With PET-MAD-S 1.6 (machine-learned potential), we obtain for LaAu2Zn2 (I4/mmm) a bulk modulus of 90 GPa.

With TASK, we obtain for a two-dimensional (2D) nanosheet of Bi4 Sb2 Se4 Te5 (No. 8) (2-layer slab) (remark: doubtful) an ionization energy of 5.1 eV.

With r²SCAN, we obtain for P substituting for Te in Ag2ZnSnS3Te (P1) (1 in 4) a net spin moment of the cell of 0.996 μB and a largest spin moment on one atom of 0.258 μB.

Calculations on Ca2 Ir1 La1 Sr1 (No. 10) with GGA-PBEsol yield a density of states within about 0.4 eV of the Fermi level of 0.743 states/eV per atom.

Calculations on Sn substituting for Ga (14-fold site) in Rh2NiGa3 (P4/mmm) (1 in 12) with r2SCAN+rVV10 yield a density of states within about 0.4 eV of the Fermi level of 0.424 states/eV per atom.

Calculations on Hf substituting for Ta in TaNi5 (Cmmm) (1 in 6) with r²SCAN (remark: doubtful: two programs disagree under PBEsol) yield a substitution energy of -0.3 eV.

Calculations on BaAl4O7 (P63/m) with TPSS (remark: doubtful: it includes the strain energy of another functional's geometry) yield a formation energy of -3.1 eV/atom.

With r²SCAN, we obtain for an Ag<sub>Hg</sub> center in Cu2 Hg1 S2 Sn1 Te2 (No. 42) (1 out of 4) a lattice constant a of 8.257 Å, a lattice constant b of 8.370 Å, a lattice constant c of 11.76 Å, a mean distance from the doped site to its 4 nearest neighbours of 2.663 Å and a change in volume per atom of -0.966 %.

Calculations on the (100) surface of GaBiO4 (Cmmm) (9.9 Å film) with PBEsol+D3 yield a work function of 7.0 eV.

With GGA-PBEsol, we obtain for Al5 Fe4 Ir1 (No. 123) a calculated band gap of 0.0 eV.

With vdW-DF3-opt2, we obtain for the (010) surface plane of Te3 Ti1 Zr1 (No. 11) (3.8 Å thin film) a density of states within about 0.2 eV of the Fermi level of 1.012 states/eV per atom.

With r²SCAN, we obtain for the (10-10) surface plane of Ac1 H1 O1 (No. 166) (3.6 Å thin film) an ionization energy of 5.0 eV.

Calculations on an As<sub>O</sub> center (6-fold site) in Ba4 Ir2 O9 (No. 164) (1 out of 18) with GGA-PBEsol yield a substitution energy of 3.3 eV.

Calculations on the (11-20) surface of FrPbCO3F (P-6m2) (5.4 Å film) with GGA-PBEsol yield a surface energy of 0.2 J/m2.

With PET-MAD-S 1.6 (machine-learned potential), we obtain for Au2 Pd1 (No. 166) a volume of 17 Å³/atom.

With LDA, we obtain for a Ge<sub>Si</sub> center in Au1 N2 Si1 Ti4 (No. 187) (1 out of 4) a density of states within about 0.4 eV of the Fermi level of 0.533 states/eV per atom.

With HSE, we obtain for the (010) surface plane of Fe3 Si4 (No. 12) (9.0 Å thin film) a net magnetic moment of 1.0 μB/atom.

Calculations on a slab model of the (100) surface of Ni7 Pd5 (thickness ≈ 12 Å, indexed as {10-12} in the underlying hexagonal cell, Pt substituted for the outermost Pd) with r²SCAN yield a work function of 4.9 eV.

Calculations on Ag1 Pd5 Sc4 (No. 123) with MS0 yield a density of states within about 0.2 eV of the Fermi level of 0.523 states/eV per atom.

Calculations on NiPS (P21/c) with r²SCAN yield a density of states within about 0.4 eV of the Fermi level of 0.562 states/eV per atom.

With LDA, we obtain for a neutral C<sub>i</sub> center in Ni2 Si3 V1 (No. 115) (24-site supercell, all Δμ = 0 relative to the elemental phases) (remark: doubtful: it includes the strain energy of another functional's geometry) a formation energy of 1.4 eV.

With r2SCAN+D3(BJ), we obtain for a sheet of ScBi2SbTe6 (Pm) (2 layers) a cleavage energy of 0.3 J/m2.

Calculations on a neutral V<sub>Pt</sub> center in a sheet of O6 Pt2 Sn1 (periodic cell with 27 atoms) with LDA (remark: doubtful) yield an electron affinity of 7.8 eV.

Calculations on the (110) surface plane of Co1 Mn3 (No. 123) (5.9 Å thin film) with r²SCAN yield a net magnetic moment of 3.4 μB/atom.

With HSE, we obtain for the (100) surface plane of Au3 Sc1 (No. 59) (9.6 Å thin film) a density of states within about 0.2 eV of the Fermi level of 0.340 states/eV per atom.

With r2SCAN+D4, we obtain for the (11-20) surface plane of Be1 Hg1 S2 (No. 160) (7.5 Å thin film) an ionization energy of 6.1 eV.

Calculations on Ta substituting for Nb in NbRhNi4 (F-43m) (1 in 4) with r²SCAN yield a substitution energy of -0.2 eV.

With r2SCAN+SOC, we obtain for a neutral V<sub>Y</sub> center in Au2 Rh1 Y1 (No. 123) (periodic cell with 32 atoms) a density of states within about 0.4 eV of the Fermi level of 0.345 states/eV per atom.

With HSE03, we obtain for the (010) surface plane of Rh2 Y2 Zn1 (No. 71) (11.6 Å thin film) a density of states within about 0.2 eV of the Fermi level of 0.416 states/eV per atom.

Calculations on a Zn<sub>Ga</sub> center in Ga1 Ge1 La1 Rh2 (No. 107) (1 out of 5) with HSE yield a density of states within about 0.4 eV of the Fermi level of 0.385 states/eV per atom.

Calculations on Co2 Ge1 La1 Sc1 Si1 (No. 44) with GGA-PBEsol yield a formation energy of -0.7 eV/atom.

With GW (G0W0 from r2SCAN), we obtain for Bi1 Cl4 Se2 (No. 2) a calculated band gap of 2.6 eV.